Computed values

LAK on r2SCAN geometries run on amorphous In-Ga oxide (In:Ga = 1:5), O atom (bonded to 3 Ga; 2.77 Å from the defect) (the lower in coupling of 2 such) at an O vacancy with one H 2.9 Å away (charge -1; as H on metal; the missing O was bonded to 4 Ga; the metals nearest to the vacant site are Ga at 1.4 Å, Ga at 1.5 Å, Ga at 2.4 Å, Ga at 3.5 Å and Ga at 3.8 Å) (remark: such values missed their lab check; a learned potential made the glass; metals trap two of the electrons, and in HSE06 such forms are almost never as stable as charge +1) finished: quadrupole coupling C_Q of ¹⁷O = 4.38 MHz
LAK on r2SCAN geometries run on a-In-Ga-O (cation ratio In:Ga = 1:2), O atom (bonded to 2 In and 1 Ga; 2.82 Å from the defect) at an O vacancy (charge 0; the missing O was bonded to 1 In and 2 Ga; nearest metals In at 1.7 Å, Ga at 1.8 Å, Ga at 2.8 Å, Ga at 3.1 Å and In at 3.3 Å) (remark: such values missed their lab check; a learned potential made the glass; includes a lasting rearrangement of the glass) finished: quadrupole coupling C_Q of ¹⁷O = 5.91 MHz
HSE06 on r2SCAN geometries run on a-Ga-Zn-O (cation ratio Ga:Zn = 2:1), O atom (bonded to 3 Ga; 3.26 Å from the defect) at interstitial H (charge -1; as a hydroxyl; nearest metals Ga at 2.4 Å, Ga at 2.6 Å, Ga at 2.8 Å, Ga at 2.9 Å and Ga at 3.1 Å) (remark: such values missed their lab check; a learned potential made the glass; metals trap two of the electrons) finished: quadrupole coupling C_Q of ¹⁷O = 5.11 MHz
LAK on r2SCAN geometries run on InGaZnO4 (amorphous), O atom (bonded to 2 In, 1 Ga and 1 Zn; 3.52 Å from the defect) at an O vacancy holding one H (charge -1; as H on metal; the missing O was bonded to 1 Ga and 3 Zn; nearest metals Zn at 1.6 Å, Zn at 1.8 Å, Ga at 1.9 Å, Zn at 2.0 Å and In at 3.4 Å) (remark: such values missed their lab check; a learned potential made the glass; metals trap two of the electrons, and in HSE06 such forms are almost never as stable as charge +1) finished: quadrupole coupling C_Q of ¹⁷O = 2.82 MHz
LAK on r2SCAN geometries run on amorphous In-Ga-Zn oxide (In:Ga:Zn = 1:4:1), O atom (bonded to 2 In, 1 Ga and 1 Zn; 3.54 Å from the defect) at an O vacancy (charge +2; the missing O was bonded to 3 Ga; nearest metals Ga at 2.4 Å, Ga at 2.7 Å, Ga at 2.9 Å, Ga at 3.3 Å and Ga at 3.5 Å) (remark: such values missed their lab check; a learned potential made the glass; the sign means little, as η is near 1) finished: quadrupole coupling C_Q of ¹⁷O = -1.90 MHz
r²SCAN run on amorphous Ga-Zn oxide (Ga:Zn = 1:2), O atom (bonded to 4 Zn; 3.68 Å from the defect) at an O vacancy (charge +2; the missing O was bonded to 1 Ga and 3 Zn; nearest metals Zn at 2.1 Å, Ga at 2.3 Å, Zn at 2.5 Å, Zn at 2.7 Å and Zn at 2.9 Å) (remark: such values missed their lab check; a learned potential made the glass; includes a lasting rearrangement of the glass) finished: quadrupole coupling C_Q of ¹⁷O = 2.68 MHz, field-gradient asymmetry η = 0.40
HSE06 on r2SCAN geometries run on amorphous In-Zn oxide (In:Zn = 5:1), O atom (bonded to 3 In; 2.41 Å from the defect) at interstitial H (charge -1; as a hydroxyl; nearest metals In at 2.6 Å, In at 3.0 Å, In at 3.0 Å, In at 3.3 Å and In at 3.3 Å) (remark: such values missed their lab check; a learned potential made the glass; the structure isn't a minimum in HSE06; it may ionize in a larger cell; metals trap two of the electrons, and in HSE06 such forms are almost never as stable as charge +1; includes a lasting rearrangement of the glass) finished: quadrupole coupling C_Q of ¹⁷O = 4.00 MHz
LAK on r2SCAN geometries run on a-Ga-Zn-O (cation ratio Ga:Zn = 1:1), O atom (bonded to 1 Ga and 2 Zn; 3.41 Å from the defect) at an O vacancy holding two H (charge +2; as one H on metal and a hydroxyl; the missing O was bonded to 2 Ga and 1 Zn; nearest metals Zn at 1.7 Å, Ga at 1.8 Å, Ga at 3.0 Å, Ga at 3.1 Å and Ga at 3.6 Å) (remark: such values missed their lab check; a learned potential made the glass; includes a lasting rearrangement of the glass) finished: quadrupole coupling C_Q of ¹⁷O = 4.70 MHz
r²SCAN run on amorphous phase of In-Ga-Zn-O with 2:3:1 cation stoichiometry, O atom (bonded to 1 In, 2 Ga and 1 Zn; 3.55 Å from the defect) at interstitial H (charge +1; as a hydroxyl; nearest metals Ga at 2.3 Å, Zn at 2.5 Å, In at 2.6 Å, Ga at 3.0 Å and In at 3.2 Å) (remark: such values missed their lab check; a learned potential made the glass) finished: quadrupole coupling C_Q of ¹⁷O = 3.77 MHz, field-gradient asymmetry η = 0.38
r2SCAN with semicore states run on a-In-Ga-O (cation ratio In:Ga = 2:1), O atom (bonded to 3 In and 1 Ga at 1.86 to 2.32 Å), defect-free quenched configuration #8 (remark: such values missed their lab check; a learned potential made the glass) finished: quadrupole coupling C_Q of ¹⁷O = -3.51 MHz
HSE06 on r2SCAN geometries run on a-In-Zn-O (cation ratio In:Zn = 2:1), O atom (bonded to 3 In and 1 Zn; 3.10 Å from the defect) at interstitial H (charge -1; as H on metal; nearest metals Zn at 2.0 Å, In at 2.0 Å, Zn at 2.0 Å, Zn at 2.3 Å and Zn at 3.1 Å) (remark: such values missed their lab check; a learned potential made the glass; it may ionize in a larger cell; usually not the lowest form at this charge) finished: quadrupole coupling C_Q of ¹⁷O = 1.66 MHz
LAK on r2SCAN geometries run on a-Ga-Zn-O (cation ratio Ga:Zn = 5:1), O atom (bonded to 3 Ga at 1.86 to 1.96 Å) (the highest in coupling of 3 such), defect-free quenched configuration #8 (remark: such values missed their lab check; a learned potential made the glass) finished: quadrupole coupling C_Q of ¹⁷O = 6.38 MHz
r²SCAN run on a-In-Zn-O (cation ratio In:Zn = 1:2), O atom (bonded to 3 In and 1 Zn; 3.93 Å from the defect) at an O vacancy (charge 0; the missing O was bonded to 4 Zn; nearest metals Zn at 1.6 Å, Zn at 1.7 Å, Zn at 1.8 Å, Zn at 2.4 Å and Zn at 3.4 Å) (remark: such values missed their lab check; a learned potential made the glass) finished: quadrupole coupling C_Q of ¹⁷O = -1.92 MHz, field-gradient asymmetry η = 0.81
HSE06 on r2SCAN geometries run on amorphous phase of In-Ga-Zn-O with 4:1:1 cation stoichiometry, O atom (neighbours In at 2.10 Å (which has 4 O), In at 2.11 Å (5 O), In at 2.11 Å (5 O); 2.68 Å from the defect) at an O vacancy holding one H (charge -1; as H on metal; the missing O was bonded to 4 In; nearest metals In at 1.8 Å, In at 2.1 Å, In at 2.5 Å, In at 2.5 Å and Ga at 3.4 Å) (remark: such values missed their lab check; a learned potential made the glass; it may ionize in a larger cell; metals trap two of the electrons, and in HSE06 such forms are almost never as stable as charge +1) finished: quadrupole coupling C_Q of ¹⁷O = 5.12 MHz, field-gradient asymmetry η = 0.17
HSE06 on r2SCAN geometries run on amorphous In-Zn oxide (In:Zn = 1:5), O atom (bonded to 4 Zn; 3.17 Å from the defect) at interstitial H (charge +1; as a hydroxyl; nearest metals Zn at 2.4 Å, Zn at 2.4 Å, Zn at 2.5 Å, Zn at 2.8 Å and Zn at 2.8 Å) (remark: such values missed their lab check; a learned potential made the glass) finished: quadrupole coupling C_Q of ¹⁷O = 3.90 MHz
LAK on r2SCAN geometries run on amorphous phase of In-Ga-Zn-O with 2:1:3 cation stoichiometry, O atom (bonded to 1 In and 3 Zn at 2.02 to 2.26 Å), defect-free quenched configuration #5 (remark: such values missed their lab check; a learned potential made the glass) finished: quadrupole coupling C_Q of ¹⁷O = 2.49 MHz